{"formula": "NbTi2Si3C6", "sg": "P3m1", "case": "neutral Si vacancy (site 2 of 3), 48-atom cell", "xc": "DFT-HSE06", "average DOS within approximately ±0.4 eV of the Fermi level [states/eV per atom]": 0.068}
{"formula": "RuPt", "sg": "R-3m", "case": "neutral Pt vacancy, 32-atom cell", "xc": "WC", "average DOS within approximately ±0.4 eV of the Fermi level [states/eV per atom]": 1.295}